Calculated properties

crystal & symmetry & case & functional & remark & result \\
\hline
MnFe$_{2}$PdNi$_{2}$ & P4mm & (1 1 0) slab, 5.5 Å thin film & PBEsol & - & E$_{surf}$ 2.23 J/m2 \\
La$_{2}$PSe & C2/c & - & optPBE-vdW & doubtful: it includes the strain energy of another functional's geometry & formation energy from the elements -1.92 eV atom⁻¹ \\
Zr$_{2}$Ni$_{12}$Si$_{7}$ & P$\bar{3}$ & $\mathrm{Sb_{Si}}$ defect (6-fold site), 1 out of 14 & HSE06 & - & DOS within ~0.4 eV of E$_{F}$ 0.359 states/eV per atom \\
CaHfO$_{3}$ & Imma & neutral $\mathrm{Vac_{Hf}}$ defect, 30 atoms per supercell & PBEsol & - & calculated largest energy gap near the Fermi level 3.977 eV; calculated E$_{LUMO}$ − E$_{HOMO}$ 0.000 eV \\
In6P5As & P-4m2 & C substituting for P (site 2 of 3), 1 in 10 & r2SCAN & - & substitutional energy 3.55 eV \\
WPt$_{2}$Cu & P4/mmm & (1 1 0) slab, 5.9 Å thin film & SOGGA & doubtful: it includes the strain energy of another functional's geometry & E$_{surf}$ 2.90 J/m2 \\
Cd$_{2}$OS & I$\bar{4}$2d & (1 1 0) slab, 5.8 Å thin film & MS2 & - & valence band maximum below the vacuum level 5.80 eV \\
TaOCl$_{2}$Br & C2/m & neutral $\mathrm{Vac_{Ta}}$ defect, 30 atoms per supercell & HSE06+D3(BJ) & - & calculated largest energy gap near the Fermi level 2.066 eV; calculated E$_{LUMO}$ − E$_{HOMO}$ 0.518 eV; total spin magnetic moment of the cell 1 μ_B; maximum site-projected spin moment 0.239 μ_B \\
FeIr$_{2}$Rh & I4/mmm & (1 0 0) slab, 7.6 Å thin film & HSE03 & - & net spin moment 1.18 μB per atom \\
Ba$_{4}$PdCuZn$_{2}$ & P$\bar{6}$m2 & (11$\bar{2}$0) slab, 4.5 Å thin film & PBEsol & - & work function Φ 2.47 eV \\
YbAu$_{2}$ & I4/mmm & (1 1 0) slab, 12.9 Å thin film & PBEsol & - & calculated E$_{g}$ 0.00 eV \\
Bi2Sb2S2Te3Se & Cm & - & rev-vdW-DF2 & - & crystal density 6.573 g/cm3; average nearest-neighbour interatomic distance 2.845 Å; lattice parameter a 19.82 Å; cell length b 4.202 Å; c lattice constant 7.266 Å; lattice parameter β (conventional cell) 97.53 deg \\